First-principles data

Calculations on the (0001) surface of Cs3Au3As2 (R-3m) with PET-MAD, on structures that it relaxed and DFT didn't (remark: on (0001), nearest to As and Cs) yield a MLIP activation barrier E<sub>a</sub> for H<sub>2</sub> dissociation from the gas phase at MLIP-optimized geometries of 1.83 eV, a dissociation barrier of adsorbed H<sub>2</sub> (MLIP, on MLIP-relaxed structures) of 1.89 eV, a transition-state energy E<sub>TS</sub> for dissociative adsorption of H<sub>2</sub> (ML force field for both relaxation and energies) of 1.83 eV and an E<sub>ads</sub>(dissociated H<sub>2</sub>, adjacent fragments, MLIP//MLIP) of 1.81 eV.